DFT results

We ran r2SCAN meta-GGA on Ba3SrNb2O9 in P63/mmc (remark: has imaginary modes; without LO-TO splitting) and found that its top zone-centre optical mode is 839 cm^-1. We ran r²SCAN+U on MnNa<sub>2</sub>GeO<sub>4</sub> in Pc (remark: without LO-TO splitting) and found that its top zone-centre optical mode is 757 cm^-1. We ran r²SCAN+U on W<sub>2</sub>CrAlO<sub>8</sub> in P2/c (remark: without LO-TO splitting) and found that its top zone-centre optical mode is 839 cm^-1. We ran r2SCAN meta-GGA on HfKCsO<sub>3</sub> in Cmcm (remark: has imaginary modes; without LO-TO splitting) and found that its top zone-centre optical mode is 709 cm^-1. We ran r²SCAN+U on Na2CoP2O7 in P42/mnm (remark: has imaginary modes; without LO-TO splitting) and found that its top zone-centre optical mode is 1232 cm^-1. We ran r2SCAN meta-GGA on PrKP<sub>4</sub>O<sub>12</sub> in P2<sub>1</sub> (remark: without LO-TO splitting) and found that its top zone-centre optical mode is 1326 cm^-1. We ran r2SCAN meta-GGA on AuLaBa<sub>2</sub>O<sub>6</sub> in Fm-3m (remark: has imaginary modes; without LO-TO splitting) and found that its top zone-centre optical mode is 703 cm^-1. We ran r²SCAN+U on NiMgF<sub>5</sub> in C2/c (remark: without LO-TO splitting) and found that its top zone-centre optical mode is 668 cm^-1. We ran r2SCAN meta-GGA on SrCu<sub>2</sub>Te<sub>2</sub>O<sub>6</sub>Cl<sub>2</sub> in P2<sub>1</sub> (remark: without LO-TO splitting) and found that its top zone-centre optical mode is 749 cm^-1. We ran r2SCAN meta-GGA on Nb<sub>3</sub>Ba<sub>2</sub>CsO<sub>10</sub> in P4/mmm (remark: without LO-TO splitting) and found that its top zone-centre optical mode is 951 cm^-1. We ran r²SCAN+rVV10 on Ga<sub>2</sub>MgTe<sub>4</sub> in P-42m (remark: without LO-TO splitting) and found that its top zone-centre optical mode is 276 cm^-1. When Ca4BiO(PO4)3 in P21/m is calculated with r2SCAN meta-GGA (remark: has imaginary modes; without LO-TO splitting), the top zone-centre optical mode is 1145 cm^-1. We ran r2SCAN meta-GGA on V<sub>6</sub>Ca<sub>10</sub>O<sub>25</sub> in P-6 (remark: has imaginary modes; without LO-TO splitting) and found that its top zone-centre optical mode is 956 cm^-1. We ran r²SCAN+U on Li2FeSiO4 in P21/c (remark: without LO-TO splitting) and found that its top zone-centre optical mode is 971 cm^-1. We ran r²SCAN+U on NiMn<sub>2</sub>P<sub>3</sub>O<sub>12</sub> in C2 (remark: without LO-TO splitting) and found that its top zone-centre optical mode is 1223 cm^-1. When LaMoO4 in C2/c is calculated with r²SCAN+U (remark: without LO-TO splitting), the top zone-centre optical mode is 786 cm^-1.